crystal; system; functional; remark; EB(C 1s) (adsorbate-free surface E_vac = 0, calibrated to one experimental line) [eV]
α-cristobalite SiO2(101) with 2.4 OSiMe3 and 2.4 OH per nm²; "C atom (in a molecule with no bond to the surface; bonded to 3 H and N; one of 4 alike) of intact adsorbed Hf(NEtMe)4, coverage 0.61 per nm²"; PBEsol ΔSCF on r2SCAN+rVV10 geometries; "its lab check passed, but had no case like this; one of several forms of this termination"; 289.88